Calculated properties

Calculations on AsBi3Se2 (C2/c, no. 15) with r2SCAN+rVV10 yield a ρλ product along the least favorable axis of 19.0 ×10⁻¹⁶ Ω m². With r²SCAN, we obtain for Ti4Nb2Sn3C3 (C2/c) a ρλ product along the least favorable axis of 35.5 ×10⁻¹⁶ Ω m². With r²SCAN, we obtain for La3Au7Ge4 (C2/m) a ρλ product along the least favorable axis of 42.2 ×10⁻¹⁶ Ω m². Calculations on La2MnN4 (Pnma, no. 62) with r²SCAN yield a ρλ product along the least favorable axis of 82.8 ×10⁻¹⁶ Ω m² and a spin polarisation of the current of 100 %. Calculations on C2CuHf4Sn (P-6m2, no. 187) with r²SCAN yield a ρλ product along the least favorable axis of 22.4 ×10⁻¹⁶ Ω m². Calculations on AlInSe2 (I4/mcm, no. 140) with r2SCAN+rVV10 yield a ρλ product along the least favorable axis of 233 ×10⁻¹⁶ Ω m². With r²SCAN, we obtain for GeInPd6Sr2 (C2/m, no. 12) a ρλ product along the least favorable axis of 32.3 ×10⁻¹⁶ Ω m². With r²SCAN, we obtain for La2NbPt3Si4 (P-4m2, no. 115) a ρλ product along the least favorable axis of 180 ×10⁻¹⁶ Ω m².